Calculated properties

triclinic SrC$_{2}$O$_{4}$·H$_{2}$O (space group P$\bar{1}$, triclinic), hole transport
functional: HSE06+SOC
remark: The holes are so heavy that they may hop rather than move in bands, which the calculation assumes
thermopower at 300 K for a doping level of 1e+18 cm⁻³: 771 μV/K
thermopower at 300 K for a doping level of 1e+19 cm⁻³: 573 μV/K
thermopower at 300 K for a doping level of 1e+20 cm⁻³: 375 μV/K
thermopower at 300 K for a doping level of 1e+21 cm⁻³: 179 μV/K

Ca(OH)2 (space group C2/c), electrons
functional: HSE06+SOC
thermopower at 300 K for a doping level of 1e+18 cm⁻³: -400 μV/K
thermopower at 300 K for a doping level of 1e+19 cm⁻³: -209 μV/K
thermopower at 300 K for a doping level of 1e+20 cm⁻³: -67 μV/K

SnNb3S6 (space group P63/mcm), electrons
functional: HSE06+SOC
thermopower at 300 K for a doping level of 1e+18 cm⁻³: 10 μV/K
thermopower at 300 K for a doping level of 1e+19 cm⁻³: 10 μV/K
thermopower at 300 K for a doping level of 1e+20 cm⁻³: 10 μV/K
thermopower at 300 K for a doping level of 1e+21 cm⁻³: 14 μV/K

CaCuTeF (space group P4/nmm), holes
functional: r²SCAN+SOC
thermopower at 300 K for a doping level of 1e+18 cm⁻³: 502 μV/K
thermopower at 300 K for a doping level of 1e+19 cm⁻³: 306 μV/K
thermopower at 300 K for a doping level of 1e+20 cm⁻³: 128 μV/K
thermopower at 300 K for a doping level of 1e+21 cm⁻³: 61 μV/K

orthorhombic IrAsS (space group Pca2$_{1}$, orthorhombic), CB electrons
functional: r²SCAN+SOC
thermopower at 300 K for a doping level of 1e+18 cm⁻³: -436 μV/K
thermopower at 300 K for a doping level of 1e+19 cm⁻³: -243 μV/K
thermopower at 300 K for a doping level of 1e+20 cm⁻³: -87 μV/K
thermopower at 300 K for a doping level of 1e+21 cm⁻³: -23 μV/K

Sr7Hf(BO3)6 (space group R-3), electrons
functional: HSE06+SOC
thermopower at 300 K for a doping level of 1e+18 cm⁻³: -429 μV/K
thermopower at 300 K for a doping level of 1e+19 cm⁻³: -236 μV/K
thermopower at 300 K for a doping level of 1e+20 cm⁻³: -82 μV/K
thermopower at 300 K for a doping level of 1e+21 cm⁻³: -9 μV/K

tetragonal ordered Sr$_{0.8}$Ca$_{0.2}$Te (space group I4/mmm, tetragonal), hole transport
functional: r²SCAN+SOC
thermopower at 300 K for a doping level of 1e+18 cm⁻³: 462 μV/K
thermopower at 300 K for a doping level of 1e+19 cm⁻³: 268 μV/K
thermopower at 300 K for a doping level of 1e+20 cm⁻³: 101 μV/K
thermopower at 300 K for a doping level of 1e+21 cm⁻³: 26 μV/K

Sr3WO6 (space group Cc), holes
functional: r²SCAN+SOC
remark: The holes are so heavy that they may hop rather than move in bands, which the calculation assumes
thermopower at 300 K for a doping level of 1e+18 cm⁻³: 736 μV/K
thermopower at 300 K for a doping level of 1e+19 cm⁻³: 537 μV/K
thermopower at 300 K for a doping level of 1e+20 cm⁻³: 338 μV/K
thermopower at 300 K for a doping level of 1e+21 cm⁻³: 129 μV/K

monoclinic Ag$_{2}$In$_{2}$Te$_{3}$S (space group C2, monoclinic), CB electrons
functional: HSE06+SOC
thermopower at 300 K for a doping level of 1e+18 cm⁻³: -208 μV/K
thermopower at 300 K for a doping level of 1e+19 cm⁻³: -72 μV/K
thermopower at 300 K for a doping level of 1e+20 cm⁻³: -21 μV/K

tetragonal AgIn$_{3}$P$_{2}$Se$_{2}$ (space group P$\bar{4}$m2, tetragonal), hole transport
functional: HSE06+SOC
thermopower at 300 K for a doping level of 1e+18 cm⁻³: 498 μV/K
thermopower at 300 K for a doping level of 1e+19 cm⁻³: 312 μV/K
thermopower at 300 K for a doping level of 1e+20 cm⁻³: 159 μV/K
thermopower at 300 K for a doping level of 1e+21 cm⁻³: 60 μV/K

olivine-type MgAl$_{2}$S$_{4}$, hole transport
functional: r²SCAN+SOC
thermopower at 300 K for a doping level of 1e+18 cm⁻³: 671 μV/K
thermopower at 300 K for a doping level of 1e+19 cm⁻³: 473 μV/K
thermopower at 300 K for a doping level of 1e+20 cm⁻³: 278 μV/K
thermopower at 300 K for a doping level of 1e+21 cm⁻³: 108 μV/K

orthorhombic Ag$_{2}$S (space group Cmcm, orthorhombic), hole transport
functional: r²SCAN+SOC
thermopower at 300 K for a doping level of 1e+18 cm⁻³: 624 μV/K
thermopower at 300 K for a doping level of 1e+19 cm⁻³: 426 μV/K
thermopower at 300 K for a doping level of 1e+20 cm⁻³: 233 μV/K
thermopower at 300 K for a doping level of 1e+21 cm⁻³: 84 μV/K

cubic BeAlB (space group F$\bar{4}$3m, cubic), CB electrons
functional: HSE06+SOC
thermopower at 300 K for a doping level of 1e+18 cm⁻³: -388 μV/K
thermopower at 300 K for a doping level of 1e+19 cm⁻³: -240 μV/K
thermopower at 300 K for a doping level of 1e+20 cm⁻³: -84 μV/K
thermopower at 300 K for a doping level of 1e+21 cm⁻³: -22 μV/K

tetragonal MgTiNi$_{2}$Sb$_{2}$ (space group I$\bar{4}$2d, tetragonal), CB electrons
functional: HSE06+SOC
thermopower at 300 K for a doping level of 1e+18 cm⁻³: -569 μV/K
thermopower at 300 K for a doping level of 1e+19 cm⁻³: -372 μV/K
thermopower at 300 K for a doping level of 1e+20 cm⁻³: -187 μV/K
thermopower at 300 K for a doping level of 1e+21 cm⁻³: -60 μV/K

orthorhombic ordered Mg$_{0.25}$Cd$_{0.75}$Te (space group Amm2, orthorhombic), hole transport
functional: HSE06+SOC
thermopower at 300 K for a doping level of 1e+18 cm⁻³: 478 μV/K
thermopower at 300 K for a doping level of 1e+19 cm⁻³: 285 μV/K
thermopower at 300 K for a doping level of 1e+20 cm⁻³: 118 μV/K
thermopower at 300 K for a doping level of 1e+21 cm⁻³: 31 μV/K

tetragonal CuGaCl$_{4}$ (space group P$\bar{4}$2c, tetragonal), hole transport
functional: r²SCAN+SOC
remark: The holes are so heavy that they may hop rather than move in bands, which the calculation assumes
thermopower at 300 K for a doping level of 1e+18 cm⁻³: 753 μV/K
thermopower at 300 K for a doping level of 1e+19 cm⁻³: 554 μV/K
thermopower at 300 K for a doping level of 1e+20 cm⁻³: 358 μV/K
thermopower at 300 K for a doping level of 1e+21 cm⁻³: 178 μV/K

trigonal CaSiTeO$_{6}$ (space group P312, trigonal), hole transport
functional: r²SCAN+SOC
remark: The holes are so heavy that they may hop rather than move in bands, which the calculation assumes
thermopower at 300 K for a doping level of 1e+18 cm⁻³: 817 μV/K
thermopower at 300 K for a doping level of 1e+19 cm⁻³: 618 μV/K
thermopower at 300 K for a doping level of 1e+20 cm⁻³: 420 μV/K
thermopower at 300 K for a doping level of 1e+21 cm⁻³: 225 μV/K

Lu6WO12 (space group R-3), electrons
functional: r²SCAN+SOC
remark: The electrons are so heavy that they may hop rather than move in bands, which the calculation assumes
thermopower at 300 K for a doping level of 1e+18 cm⁻³: -738 μV/K
thermopower at 300 K for a doping level of 1e+19 cm⁻³: -540 μV/K
thermopower at 300 K for a doping level of 1e+20 cm⁻³: -340 μV/K
thermopower at 300 K for a doping level of 1e+21 cm⁻³: -135 μV/K

hexagonal SrZnOTe (space group P6$_{3}$mc, hexagonal), CB electrons
functional: HSE06+SOC
thermopower at 300 K for a doping level of 1e+18 cm⁻³: -301 μV/K
thermopower at 300 K for a doping level of 1e+19 cm⁻³: -126 μV/K
thermopower at 300 K for a doping level of 1e+20 cm⁻³: -41 μV/K

Hf2ON2 (space group I4/mmm), holes
functional: HSE06+SOC
thermopower at 300 K for a doping level of 1e+18 cm⁻³: 677 μV/K
thermopower at 300 K for a doping level of 1e+19 cm⁻³: 478 μV/K
thermopower at 300 K for a doping level of 1e+20 cm⁻³: 280 μV/K
thermopower at 300 K for a doping level of 1e+21 cm⁻³: 91 μV/K

ZrSn2Se4 (space group Pbam), holes
functional: r²SCAN+SOC
remark: The undoped crystal's own electrons and holes change the coefficient by 10 μV/K or more up to 10¹⁸ per cm³ at 600 K and up to 10¹⁹ at 900 K, and the second set's often at heavier doping and lower temperature too. Those values hang on the gap, and on giving electrons and holes the same relaxation time. r2SCAN usually makes a gap too narrow. HSE06 gives these bands a gap of 0.99 eV
thermopower at 300 K for a doping level of 1e+18 cm⁻³: 479 μV/K
thermopower at 300 K for a doping level of 1e+19 cm⁻³: 283 μV/K
thermopower at 300 K for a doping level of 1e+20 cm⁻³: 114 μV/K
thermopower at 300 K for a doping level of 1e+21 cm⁻³: 36 μV/K

monoclinic CuGaOS (space group P2$_{1}$/c, monoclinic), CB electrons
functional: r²SCAN+SOC
remark: The undoped crystal's own electrons and holes change the coefficient by 10 μV/K or more up to 10¹⁸ per cm³ at 600 K and up to 10¹⁹ at 900 K, and the second set's often at heavier doping and lower temperature too. Those values hang on the gap, and on giving electrons and holes the same relaxation time. r2SCAN usually makes a gap too narrow. HSE06 gives these bands a gap of 1.33 eV
thermopower at 300 K for a doping level of 1e+18 cm⁻³: -275 μV/K
thermopower at 300 K for a doping level of 1e+19 cm⁻³: -111 μV/K
thermopower at 300 K for a doping level of 1e+20 cm⁻³: -33 μV/K

orthorhombic BaMg$_{2}$Ti$_{2}$O$_{7}$ (space group Imm2, orthorhombic), CB electrons
functional: HSE06+SOC
thermopower at 300 K for a doping level of 1e+18 cm⁻³: -645 μV/K
thermopower at 300 K for a doping level of 1e+19 cm⁻³: -447 μV/K
thermopower at 300 K for a doping level of 1e+20 cm⁻³: -255 μV/K
thermopower at 300 K for a doping level of 1e+21 cm⁻³: -96 μV/K

rhombohedral ordered Hg$_{0.2}$Cd$_{0.8}$S (space group R3m, rhombohedral), CB electrons
functional: r²SCAN+SOC
thermopower at 300 K for a doping level of 1e+18 cm⁻³: -233 μV/K
thermopower at 300 K for a doping level of 1e+19 cm⁻³: -83 μV/K
thermopower at 300 K for a doping level of 1e+20 cm⁻³: -23 μV/K